Simulation summary

bare W(110), reaction MoOF4 → MoF4* + O* at a full inhibitor layer of butanethiol (bound by BuSH → C4H9* + S* + ½ H2; 2.7 per nm²), less one molecule per cell,, 1.48 nm² cell, gas at 10 Pa; transition-state theory on rev-vdW-DF2//r²SCAN+rVV10 (remark: not checked against measurements; the product can fall back, so it assumes a further step that takes 1 s; with estimated vibrations); log10 of the net rate per site in s⁻¹ at 250 °C, ignoring competing reactions: 1.7; log10 of the net rate per site in s⁻¹ at 400 °C, ignoring competing reactions: 1.5; log10 of the net rate per site in s⁻¹ at 550 °C, ignoring competing reactions: 1.4
dehydrated a-SiO2 (1.4 free OH nm⁻², strained and exposed Si), reaction MoO2Cl2 → MoO2Cl2* (in which the surface's O-Si bond parts) at a full inhibitor layer of (dimethylamino)trimethylsilane (bound by SiMe3(NMe2) → SiC3H9* + C2H6N*; 0.7 per nm²), 1.45 nm² cell, gas at 10 Pa; transition-state theory on HSE06-D3(BJ)//r²SCAN+rVV10 (remark: not checked against measurements; an unconfirmed saddle; one patch of a glass that a learned potential made; the product can fall back, so it assumes a further step that takes 1 s; the slab has a lower form; with estimated vibrations); log10 of the net rate per site in s⁻¹ at 250 °C, ignoring competing reactions: -0.5; log10 of the net rate per site in s⁻¹ at 400 °C, ignoring competing reactions: -1.4; log10 of the net rate per site in s⁻¹ at 550 °C, ignoring competing reactions: -3.5
amorphous Si3N4 surface with 4.3 NH2 nm⁻² and 4.3 NH nm⁻², reaction N-H* + Ru(C6H6)(chd) → N-Ru(C6H6)(chd·H)* (Ru(C6H6)(chd) = (benzene)(1,3-cyclohexadiene)ruthenium), 1.16 nm² cell, gas at 10 Pa; transition-state theory on optB88-vdW//r²SCAN+rVV10 (remark: r2SCAN+rVV10 missed its lab check on sticking probabilities; a lower path may exist; its edge-sharing tetrahedra may be unusually reactive; one patch of a glass that a learned potential made; other bonds change too; the product can fall back, so it assumes a further step that takes 1 s; the slab has a lower form); log10 of the net rate per site in s⁻¹ at 150 °C, ignoring competing reactions: -12.9; log10 of the net rate per site in s⁻¹ at 250 °C, ignoring competing reactions: -13.4; log10 of the net rate per site in s⁻¹ at 350 °C, ignoring competing reactions: -13.7; log10 of the net rate per site in s⁻¹ at 450 °C, ignoring competing reactions: -13.9
amorphous HfO2 with 6.7 OH/nm², reaction [C5H7O2]* + HfCp2Me2 → Me* + [C5H7O2]Hf(C5H5)2Me* (HfCp2Me2 = bis(cyclopentadienyl)dimethylhafnium) at a full inhibitor layer of acetylacetone (enol) (bound by Hacac + OH* → C5H7O2* + H2O; 3.3 per nm²), less one molecule per cell,, 1.19 nm² cell, gas at 10 Pa; transition-state theory on ωB97M-V//r²SCAN+rVV10 (remark: not checked against measurements; a product has no bond to the surface, and might desorb; an unconfirmed saddle; one patch of a glass that a learned potential made; the product can fall back, so it assumes a further step that takes 1 s; with estimated vibrations); log10 of the net rate per site in s⁻¹ at 150 °C, ignoring competing reactions: -15.6; log10 of the net rate per site in s⁻¹ at 250 °C, ignoring competing reactions: -15.7; log10 of the net rate per site in s⁻¹ at 350 °C, ignoring competing reactions: -15.7
bare Mo(110), reaction SiH3(NiPr2) → SiH3* + NiPr2* (SiH3(NiPr2) = (diisopropylamino)silane) at a full inhibitor layer of aniline (bound by aniline → C6H6N* + ½ H2; 2.6 per nm²), 1.54 nm² cell, gas at 10 Pa; transition-state theory on r²SCAN+rVV10 (remark: not checked against measurements; from a constrained structure, not a true saddle; the final products' energy is unknown; the inhibitors move aside, over an unknown barrier; with estimated vibrations); log10 of the net rate per site in s⁻¹ at 150 °C, ignoring competing reactions: -50.5; log10 of the net rate per site in s⁻¹ at 250 °C, ignoring competing reactions: -41.2; log10 of the net rate per site in s⁻¹ at 350 °C, ignoring competing reactions: -34.8
bare Ru(0001) surface, reaction HfCp(NMe2)3 → Hf(C5H5)(NMe2)2* + NMe2* (HfCp(NMe2)3 = (cyclopentadienyl)tris(dimethylamido)hafnium) at a full inhibitor layer of pyridine (bound by pyridine → pyridine*; 2.5 per nm²), 1.57 nm² cell, gas at 10 Pa; transition-state theory on optB88-vdW//r²SCAN+rVV10 (remark: not checked against measurements; the inhibitors move aside, over an unknown barrier; the product can fall back, so it assumes a further step that takes 1 s; with estimated vibrations); log10 of the net rate per site in s⁻¹ at 150 °C, ignoring competing reactions: -15.4; log10 of the net rate per site in s⁻¹ at 250 °C, ignoring competing reactions: -16.4; log10 of the net rate per site in s⁻¹ at 350 °C, ignoring competing reactions: -17.0
amorphous Al2O3 with 7.2 OH/nm², reaction O-H* + Mo(MeCp)(CO)2(NO) → O-Mo(CO)2(NO)* + MeCpH (Mo(MeCp)(CO)2(NO) = dicarbonyl(methylcyclopentadienyl)(nitrosyl)molybdenum) at a full inhibitor layer of acetic acid (bound by AcOH + OH* → C2H3O2* + H2O; 5.4 per nm²), 1.11 nm² cell, gas at 10 Pa; transition-state theory on r²SCAN+rVV10 (remark: not checked against measurements; one patch of a glass that a learned potential made; the reference layer relaxed to a lower form; the slab has a lower form; with estimated vibrations); log10 of the net rate per site in s⁻¹ at 150 °C, ignoring competing reactions: -29.3; log10 of the net rate per site in s⁻¹ at 250 °C, ignoring competing reactions: -24.2; log10 of the net rate per site in s⁻¹ at 350 °C, ignoring competing reactions: -20.6
bare (100) face of TiN, reaction C4H9S* + H2 → BuSH + H* at a full inhibitor layer of butanethiol (bound by BuSH → C4H9S* + ½ H2; 5.6 per nm²), 1.78 nm² cell, gas at 10 Pa; transition-state theory on rev-vdW-DF2//r²SCAN+rVV10 (remark: r2SCAN+rVV10 missed its lab check on layers' densities and losses; a higher saddle may lie on the way; an unconfirmed saddle; the loss may only thin the layer; with estimated vibrations); log10 of the net rate per site in s⁻¹ at 150 °C, ignoring competing reactions: -6.7; log10 of the net rate per site in s⁻¹ at 250 °C, ignoring competing reactions: -3.9; log10 of the net rate per site in s⁻¹ at 350 °C, ignoring competing reactions: -2.4; log10 of the net rate per site in s⁻¹ at 450 °C, ignoring competing reactions: -1.5